DFT results

Rh(111) with a top layer of composition Rh0.75Si0.25 / DFT (PBEsol) (remark: the added element's arrangement is assumed) / d-band centre of top-layer Rh with respect to E_F -1.74 eV